According to LAK, TaCsSb2O8 (C2/m, monoclinic) has an onset of strong absorption (10 per μm) of 4.301 eV, a reflectance at 589 nm of 9.248 %, a refractive index at 589 nm of 1.874, an extinction coefficient at 589 nm of 0.000, a refractive index at 193 nm of 1.851 and an extinction coefficient at 193 nm of 0.769.

According to r²SCAN, Ni2Lu Laves phase (on the lattice of PuNi2) has a net moment of 0.00 μB/atom.